diffusion Monte Carlo on cohesion (with LDA's fixed nodes, against r2SCAN+rVV10) run on monoclinic IO3 in C2/m, no. 12 finished: diffusion Monte Carlo correction to the cohesive energy = -0.35 eV atom⁻¹